r2SCAN+rVV10 gives the reaction Si(OH)(OtBu)3 → Si(OtBu)3* + OH* (Si(OH)(OtBu)3 = tris(tert-butoxy)(hydroxy)silane) on bare Cu(111) (1.48 nm² cell) (remark: not checked against measurements) a reaction energy (from the separated reactants to the adsorbed products, with the surface annealed) of -0.45 eV.

transition-state theory on rev-vdW-DF2//r2SCAN+rVV10 gives the reaction Ru(EtCp)2 → C14H17Ru* + H* (by C-H scission; Ru(EtCp)2 = bis(ethylcyclopentadienyl)ruthenium) at a full inhibitor layer of (tert-butyl)(dimethylamino)dimethylsilane (bound by SiMe2(tBu)(NMe2) → SiC8H20N* + ½ H2; 1.9 per nm²), less one molecule per cell, on clean Ru(0001) (A = 1.57 nm², P = 10 Pa) (remark: not checked against measurements; an unconfirmed saddle; the inhibitors move aside, over an unknown barrier; with estimated vibrations) a Arrhenius activation energy of the reaction from the adsorbed state (250 °C) of 0.37 eV, a log10 of the rate constant of the reaction from the adsorbed state in s⁻¹ (250 °C) of 9.5, a log10 of the reverse rate constant in s⁻¹ (250 °C) of 6.7 and a log10 of the reaction probability per collision (250 °C) of 0.0.

r2SCAN+rVV10 gives the reaction RuCpEt(CO)2 → Ru(C5H5)(CO)2* + Et* (RuCpEt(CO)2 = dicarbonyl(cyclopentadienyl)(ethyl)ruthenium) on clean Co(0001) (0.84 nm² surface unit cell) (remark: a structure isn't fully relaxed) a Bader charge of the reacting Ru atom at the transition state of 0.65 e and a Bader charge of the reacting C atom at the transition state of -0.28 e.

transition-state theory on r2SCAN+rVV10 predicts that the reaction Ru(cymene)(chd) → Ru(cymene)* + chd* (Ru(cymene)(chd) = (1,3-cyclohexadiene)(p-cymene)ruthenium) at a full inhibitor layer of acetic acid (bound by AcOH → C2H3O2* + ½ H2; 5.6 per nm²) on bare TiN(100) surface (A = 1.78 nm², P = 10 Pa) (remark: not checked against measurements; a surface atom is drawn up, over an unknown barrier; from a constrained structure, not a true saddle; its electronic state is in doubt; the inhibitors move aside, over an unknown barrier; with estimated vibrations) has a log10 of the prefactor of the reaction from the adsorbed state in s⁻¹ (250 °C) of 12.6 and a log10 of the rate constant of the reaction from the adsorbed state in s⁻¹ (250 °C) of -48.9.